Within vdW-DF3-opt2, 2H-GaS is found to have an exfoliation energy of 17.0 meV/Å², a depth of a free layer's highest filled level below the vacuum's of 6.475 eV, a net moment of a free layer of 0 μB per nm², a calculated excess of a free layer's least direct gap over its band gap of 0.12 eV and a calculated excess of a free layer's band gap over the crystal's of 1.02 eV.
Within r2SCAN, tetragonal hafnium zirconium oxide HfZrO₄ in No. 115 is found to have an energy of formation of -3.73 eV/atom.